crystal, space group, system, measured, method, E_form [eV per atom]
TaO2, I4/mcm, non-spin-polarized, -, GGA-PBE, -2.15
cubic ThO2, -, -, formation enthalpy = -292 kcal/mol (298 K), r²SCAN, -4.19
ZnGaAlTe4, I-4, -, -, r²SCAN, -0.52
Cs3(B12H12)Br, R-3m, -, -, r²SCAN, -0.55